Compound; Case; Method; Average N–O bond length over 2 bonds to the defect N [Å]
cubic Y2O3; calcium–nitrogen complex (Ca_{Y}–N_{O}), q = +3, point group C1; HSE06 at r2SCAN's lattice; 1.353